First-principles data

| Compound | Space group | System | Theory | Result |
|---|---|---|---|---|
| BrCl2In2 | P4/mmm | - | r²SCAN+rVV10 | theoretical density 4.03 g cm⁻³; energy above the convex hull of competing phases 134 meV atom⁻¹; E_coh 2.83 eV atom⁻¹; D(EF) 0.17 per eV per atom |
| Bi2PbS4 | Pnma | wavelength: 193 | DFT-HSE06 | 193 nm refractive index calculated with the HSE06 hybrid functional 1.28; birefringence at 193 nm from the HSE06 band structure 0.139 |